Computed values

At the DFT (r2SCAN) level, Ba2GeTe2Se2 in P2_1/m, #11 shows a net magnetic moment of 0.00 μB/atom.